DFT results

substrate-free Hf₀.₅Zr₀.₅O₂ film 5 cation layers thick, cut parallel to the (211) plane of the antipolar Pbca crystal, uncapped, strained -3% along both in-plane axes, Hf and Zr each occupying every other cation plane, face indexed on a 10.0 × 5.2 × 5.1 Å lattice by r2SCAN+rVV10 (remark: not checked against measurements) → bond length averaged over cation layer 1 counting inward from the surface with the higher vacuum level E_vac 2.098 angstrom, bond length averaged over cation layer 2 counting inward from the surface with the higher vacuum level E_vac 2.116 angstrom, bond length averaged over cation layer 3 counting inward from the surface with the higher vacuum level E_vac 2.117 angstrom, bond length averaged over cation layer 4 counting inward from the surface with the higher vacuum level E_vac 2.125 angstrom, bond length averaged over cation layer 5 counting inward from the surface with the higher vacuum level E_vac 2.099 angstrom
freestanding GaN thin film with (100) surfaces and 8 cation layers derived from the Fm-3m rocksalt structure, 2 adsorbed H₂O per face in a 2×2 cell (36 Å²) by r2SCAN+rVV10 (remark: not checked against measurements; it may have no barrier to the lower form; only metastable) → average bond length d_avg in cation layer 1 from the surface (mean of both sides of the slab) 1.933 angstrom, average bond length d_avg in cation layer 2 from the surface (mean of both sides of the slab) 2.115 angstrom, average bond length d_avg in cation layer 3 from the surface (mean of both sides of the slab) 2.104 angstrom, average bond length d_avg in cation layer 4 from the surface (mean of both sides of the slab) 2.108 angstrom